Compound & Symmetry & Case & Method & Remark & Result & measured \\
\hline
AuAgBa₄O₆ & Cmcm & vacant Ba site, Wyckoff position 8e (0.35, 0, 0), at the chemical potential limit most favorable to the defect & r²SCAN with HSE06 band edges & further charges may be stable & charge-state -1 formation energy (EF at the VB maximum) 3.37 eV; charge-state -2 formation energy (EF at the VB maximum) 4.01 eV & - \\
periclase (MgO) & - & (210) surface plane, half a layer of MgO termination above MgO, from the bulk band edges & HSE06 & - & CBM depth below vacuum -0.30 eV & MgO (Fm-3m): electron affinity = 1 eV \\
Lu2ZrO5 & Cmcm & F on O's site, site 8f at 0 0.05 0.62 & r²SCAN with HSE06 band edges & - & emission linewidth at 300 K for hole capture by the 0 charge state 0.69 eV & - \\
V₄OF₁₁ & P1 & (010) surface plane, 2 F termination above V₂F₂, from the bulk band edges & r²SCAN+U & - & CBM depth below vacuum 6.03 eV & - \\
VNaO₂F₂ & P2₁ & vacant O site, Wyckoff site 2a, x = 0.22, y = 0.04, z = 0.56 & r²SCAN with HSE06 band edges & further charges may be stable & emission linewidth at 300 K for hole capture by the +1 charge state 0.64 eV & - \\
rock-salt AlN & - & (110) surface plane, half a layer of AlN termination above AlN, from the bulk band edges & r2SCAN & - & CBM depth below vacuum -0.33 eV & AlN (phase not stated): electron affinity = 1.9 eV (clean surface, approximate) \\
PdGeS₃ & C2/m & Ge antisite on the S site, site multiplicity 4, Wyckoff letter i, coordinates 0.42, 0, 0.71 & HSE06 & further charges may be stable & (0/+2) charge transition level above the VBM 0.58 eV; (0/+2) charge transition level below the CBM 1.65 eV; acceptor ionization energy (-1/0) 1.61 eV; (-1/0) charge transition level below the CBM 0.62 eV; (-2/-1) charge transition level above the VBM 1.91 eV; (-2/-1) charge transition level below the CBM 0.31 eV & - \\
In₆TeO₁₂ & R-3 & H interstitial defect & HSE06 & - & (0/+1) charge transition level above the VBM 2.86 eV; donor ionization energy (0/+1) 0.01 eV & - \\
NbS & P-6m2 & (0001) surface plane, half a layer of S termination above Nb & r2SCAN & - & work function 5.15 eV & - \\
ScOCl & Pmmn & (001) surface, ending in Cl over Sc, from the bulk band edges & r²SCAN+rVV10 & - & CBM depth below vacuum 3.88 eV & - \\
Y2Hf2N3 & C2/m & (100) surface, ending in half a plane of Y over N & r2SCAN & - & work function 1.80 eV & - \\
CdCuAgSiSe₄ & I-4 & P at the Si position & r²SCAN with HSE06 band edges & - & zero-phonon line for hole capture in charge state 0 1.13 eV; relaxation energy for hole capture in charge state 0 0.27 eV; mean energy of the phonons coupled to hole capture by a centre of charge 0 20 meV; lower-bound estimate of the Huang–Rhys parameter S for hole trapping in charge state 0 13.8; classical hole capture barrier (q = 0) 0.68 eV; peak emission energy Eem for hole capture at charge 0 (if radiative) 0.86 eV & - \\